{"compound": "AlNiPt2", "space_group": "P4/mmm", "method": "HSE", "remark": "doubtful", "atomic volume [Å3/atom]": 13.7}